First-principles data

Formula	System	Theory	Remark	¹⁷O isotropic hfcc [MHz]	¹⁷O HFC tensor principal value of least magnitude [MHz]	¹⁷O hyperfine coupling A_yy (intermediate-magnitude principal value) [MHz]	Principal ¹⁷O hyperfine coupling constant of largest magnitude [MHz]
amorphous oxide of Ga and Zn in the atomic ratio 1:2	O atom (neighbours Zn at 1.97 Å (which has 4 O), Zn at 1.98 Å (4 O), Zn at 1.99 Å (5 O), Zn at 2.06 Å (4 O); 2.74 Å from the defect) at an O vacancy (charge +1; the missing O was bonded to 1 Ga and 2 Zn; nearest metals Zn at 1.4 Å, Ga at 1.8 Å, Zn at 3.0 Å, Zn at 3.3 Å and Ga at 3.4 Å)	r²SCAN	not checked against measurements; a learned potential made the glass; this form is never the stable one in HSE06	-39.3	-28.8	-29.2	-59.8
glassy Ga2O3	O atom (neighbours Ga at 1.86 Å (which has 5 O), Ga at 1.89 Å (3 O), Ga at 1.93 Å (5 O); 3.71 Å from the defect) at an O vacancy holding two H (charge +1; as one H on metal and a hydroxyl; the missing O was bonded to 3 Ga; nearest metals Ga at 2.0 Å, Ga at 2.2 Å, Ga at 2.6 Å, Ga at 2.7 Å and Ga at 2.9 Å)	r²SCAN	not checked against measurements; a learned potential made the glass; this form is never the stable one in HSE06	-75.4	-65.0	-65.5	-95.6
a-InGaZnO (In:Ga:Zn = 1:2:1)	O atom (neighbours Ga at 1.87 Å (which has 3 O), Zn at 1.96 Å (4 O), Zn at 2.08 Å (4 O), In at 2.18 Å (6 O); 2.85 Å from the defect) at an O vacancy (charge +1; the missing O was bonded to 3 Ga; nearest metals Ga at 1.8 Å, Ga at 1.9 Å, Ga at 2.1 Å, Zn at 2.7 Å and Ga at 3.6 Å)	HSE06 on r2SCAN geometries	not checked against measurements; a learned potential made the glass; this form is never the stable one in HSE06	-59.8	-48.3	-48.7	-82.4
amorphous Ga-Zn oxide (Ga:Zn = 1:1)	O atom (neighbours Ga at 1.81 Å (which has 4 O), Ga at 1.84 Å (3 O), Zn at 2.03 Å (5 O); 3.06 Å from the defect) at an O vacancy holding one H (charge 0; as H on metal; the missing O was bonded to 2 Ga and 1 Zn; nearest metals Ga at 1.8 Å, Ga at 2.0 Å, Zn at 2.4 Å, Ga at 3.6 Å and Ga at 3.7 Å)	r²SCAN	not checked against measurements; a learned potential made the glass; this form is never the stable one in HSE06	-42.3	-30.7	-30.8	-65.3
amorphous InGaZnO4 with a low mass density of 5.53 g cm⁻³	O atom (neighbours In at 2.13 Å (which has 4 O), In at 2.21 Å (4 O), In at 2.28 Å (5 O), In at 2.29 Å (6 O); 3.08 Å from the defect) at an O vacancy (charge +1; the missing O was bonded to 4 In; nearest metals In at 2.2 Å, In at 2.3 Å, In at 2.5 Å, In at 2.5 Å and Ga at 3.5 Å)	LAK on r2SCAN geometries	not checked against measurements; a learned potential made the glass; this form is never the stable one in HSE06	-97.0	-81.0	-81.0	-130
amorphous oxide of Ga and Zn in the atomic ratio 1:5	O atom (neighbours Zn at 1.87 Å (which has 4 O), Zn at 1.93 Å (4 O), Zn at 1.97 Å (4 O); 3.6 Å from the defect) at interstitial H (charge 0; as H on metal; nearest metals Zn at 1.7 Å, Zn at 1.7 Å, Ga at 2.9 Å, Zn at 3.0 Å and Zn at 3.1 Å)	HSE06 on r2SCAN geometries	a learned potential made the glass; the structure isn't a minimum in HSE06; this form is never the stable one in HSE06	-10.7	2.5	2.7	-37.3
amorphous oxide of In and Ga in the atomic ratio 1:5	O atom (neighbours Ga at 1.91 Å (which has 4 O), Ga at 1.92 Å (4 O), In at 2.12 Å (5 O); 1.93 Å from the defect) at an O vacancy (charge +1; the missing O was bonded to 1 In and 2 Ga; nearest metals Ga at 1.6 Å, Ga at 1.7 Å, In at 2.6 Å, Ga at 3.3 Å and In at 3.7 Å)	r²SCAN	not checked against measurements; a learned potential made the glass; this form is never the stable one in HSE06	-81.0	-71.7	-71.9	-99.3
a-InGaZnO (In:Ga:Zn = 1:1:4)	O atom (neighbours Zn at 1.90 Å (which has 3 O), Zn at 1.97 Å (4 O), Zn at 1.98 Å (4 O), Zn at 2.25 Å (5 O); 2.46 Å from the defect) at interstitial H (charge 0; as H on metal; nearest metals Zn at 1.7 Å, In at 2.0 Å, Zn at 2.7 Å, In at 2.8 Å and Zn at 3.2 Å)	r²SCAN	a learned potential made the glass; the structure isn't a minimum in HSE06; this form is never the stable one in HSE06	-19.5	1.2	1.4	-61.2
amorphous oxide of Ga and Zn in the atomic ratio 5:1	O atom (neighbours Ga at 1.89 Å (which has 4 O), Ga at 1.90 Å (4 O), Ga at 2.10 Å (4 O); 3.03 Å from the defect) at an O vacancy (charge +1; the missing O was bonded to 3 Ga; nearest metals Ga at 1.5 Å, Ga at 1.9 Å, Ga at 2.2 Å, Ga at 3.2 Å and Ga at 3.6 Å)	LAK on r2SCAN geometries	not checked against measurements; a learned potential made the glass; this form is never the stable one in HSE06	-83.0	-72.0	-72.0	-105
a-InGaZnO (In:Ga:Zn = 5:1:6)	O atom (neighbours Zn at 1.87 Å (which has 4 O), Zn at 1.96 Å (4 O), In at 2.10 Å (5 O); H at 2.27 Å; 2.27 Å from the defect) at interstitial H (charge 0; as H on metal; nearest metals Zn at 1.8 Å, Zn at 1.8 Å, In at 2.1 Å, Zn at 2.9 Å and In at 3.5 Å)	r²SCAN	a learned potential made the glass; the structure isn't a minimum in HSE06; this form is never the stable one in HSE06	-27.2	-4.6	-4.9	-72.1
a-InGaZnO (In:Ga:Zn = 3:1:2)	O atom (neighbours Ga at 1.88 Å (which has 4 O), Zn at 1.96 Å (4 O), In at 2.22 Å (6 O), In at 2.33 Å (5 O); 4.13 Å from the defect) at an O vacancy holding one H (charge 0; as H on metal; the missing O was bonded to 2 In, 1 Ga and 1 Zn; nearest metals Zn at 1.9 Å, Ga at 2.0 Å, In at 2.1 Å, In at 2.2 Å and Ga at 3.7 Å)	r²SCAN	not checked against measurements; a learned potential made the glass; it may ionize in a larger cell; this form is never the stable one in HSE06	-54.6	-48.2	-48.3	-67.3
a-InGaZnO (In:Ga:Zn = 2:1:2)	O atom (neighbours In at 2.05 Å (which has 4 O), Zn at 2.06 Å (4 O), In at 2.16 Å (5 O), In at 2.38 Å (6 O); 2.68 Å from the defect) at interstitial H (charge 0; as H on metal; nearest metals Zn at 1.7 Å, Ga at 3.0 Å, Zn at 3.4 Å, In at 3.4 Å and In at 3.5 Å)	LAK on r2SCAN geometries	a learned potential made the glass; the structure isn't a minimum in HSE06; this form is never the stable one in HSE06	-37.8	-24.2	-24.3	-65.0
a-InGaZnO (In:Ga:Zn = 1:1:2)	O atom (neighbours Ga at 1.91 Å (which has 4 O), Zn at 2.00 Å (4 O), In at 2.20 Å (6 O), In at 2.30 Å (4 O); 3.32 Å from the defect) at an O vacancy holding one H (charge 0; as H on metal; the missing O was bonded to 2 In and 2 Zn; nearest metals In at 1.9 Å, Zn at 2.0 Å, Zn at 2.2 Å, In at 2.7 Å and Zn at 3.5 Å)	r²SCAN	not checked against measurements; a learned potential made the glass; this form is never the stable one in HSE06	-47.5	-39.8	-39.9	-62.9
amorphous In-Ga oxide (In:Ga = 1:1)	O atom (neighbours In at 2.11 Å (which has 7 O), In at 2.13 Å (5 O), In at 2.17 Å (4 O), In at 2.27 Å (7 O); 2.96 Å from the defect) at an O vacancy (charge +1; the missing O was bonded to 3 In and 1 Ga; nearest metals In at 2.1 Å, In at 2.2 Å, In at 2.5 Å, Ga at 3.2 Å and Ga at 3.2 Å)	HSE06 on r2SCAN geometries	not checked against measurements; a learned potential made the glass; this form is never the stable one in HSE06	-83.0	-71.0	-72.0	-106
amorphous oxide of In and Zn in the atomic ratio 1:5	O atom (neighbours Zn at 1.94 Å (which has 4 O), Zn at 1.95 Å (4 O), Zn at 2.01 Å (4 O), Zn at 2.03 Å (4 O); 2.41 Å from the defect) at interstitial H (charge 0; as H on metal; nearest metals Zn at 1.7 Å, Zn at 1.7 Å, Zn at 2.5 Å, Zn at 2.9 Å and Zn at 3.0 Å)	HSE06 on r2SCAN geometries	a learned potential made the glass; the structure isn't a minimum in HSE06; this form is never the stable one in HSE06	-26.0	-7.6	-7.8	-62.6
amorphous In-Zn oxide (In:Zn = 1:1)	O atom (neighbours In at 2.05 Å (which has 4 O), Zn at 2.10 Å (4 O), Zn at 2.11 Å (4 O), In at 2.19 Å (5 O); 2.87 Å from the defect) at an O vacancy (charge +1; the missing O was bonded to 4 In; nearest metals In at 2.1 Å, In at 2.3 Å, In at 2.4 Å, In at 2.4 Å and Zn at 3.3 Å)	LAK on r2SCAN geometries	not checked against measurements; a learned potential made the glass; it may ionize in a larger cell; this form is never the stable one in HSE06	-35.3	-29.1	-29.3	-47.6
amorphous oxide of Ga and Zn in the atomic ratio 2:1	O atom (neighbours Ga at 1.82 Å (which has 3 O), Ga at 1.88 Å (4 O), Zn at 2.01 Å (4 O); 1.62 Å from the defect) at an O vacancy (charge +1; the missing O was bonded to 3 Ga; nearest metals Ga at 1.5 Å, Ga at 2.2 Å, Ga at 2.6 Å, Zn at 3.3 Å and Ga at 3.3 Å)	LAK on r2SCAN geometries	not checked against measurements; a learned potential made the glass; this form is never the stable one in HSE06	-51.5	-41.6	-42.1	-70.9
amorphous oxide of In and Zn in the atomic ratio 1:2	O atom (neighbours Zn at 1.96 Å (which has 4 O), Zn at 2.00 Å (5 O), In at 2.19 Å (6 O), In at 2.31 Å (6 O); H at 2.23 Å; 2.23 Å from the defect) at interstitial H (charge 0; as H on metal; nearest metals Zn at 1.7 Å, In at 2.1 Å, In at 2.5 Å, Zn at 2.9 Å and Zn at 3.0 Å)	LAK on r2SCAN geometries	a learned potential made the glass; the structure isn't a minimum in HSE06; this form is never the stable one in HSE06	-49.0	-23.0	-24.0	-101
a-InGaZnO (In:Ga:Zn = 1:4:1)	O atom (neighbours Ga at 1.95 Å (which has 3 O), Ga at 1.96 Å (4 O), In at 2.20 Å (5 O), Zn at 2.20 Å (5 O); 2.54 Å from the defect) at an O vacancy (charge +1; the missing O was bonded to 1 In, 2 Ga and 1 Zn; nearest metals Ga at 1.7 Å, Zn at 2.0 Å, Ga at 2.3 Å, In at 2.4 Å and Ga at 3.5 Å)	HSE06 on r2SCAN geometries	not checked against measurements; a learned potential made the glass; this form is never the stable one in HSE06	-55.1	-43.4	-43.7	-78.2